Calculated properties

WMoSTe3 [Pmc2_1], +1% biaxial strain in the (001) plane
functional: vdW-DF-cx
effective mass of electrons: 0.62 m_0